Computed values

With r2SCAN, we obtain for an O atom (bonded to 2 In and 1 Zn; 3.86 Å from the defect) at an O vacancy (charge +2; the missing O was bonded to 2 In and 1 Ga; nearest metals Ga at 2.0 Å, In at 2.2 Å, In at 2.5 Å, Ga at 3.3 Å and Zn at 3.6 Å) in amorphous In-Ga-Zn oxide (In:Ga:Zn = 2:1:2) (remark: such values missed their lab check; a learned potential made the glass; includes a lasting rearrangement of the glass) a quadrupole coupling C_Q of ¹⁷O of 1.93 MHz and a field-gradient asymmetry η of 0.38.